DFT results

Formula	Space group	System	Functional	Median phonon mean free path for heat conduction [nm]	Thermal-conductivity-weighted median phonon group velocity [km s⁻¹]	Median τ_ph (heat carriers) [ps]
Cl₂FTb	C2/c	300 K	DFT (r2SCAN)	10	2.3	4.3
La₂S₅Zr	Pnma	600 K	DFT (r2SCAN)	15	2.5	4.3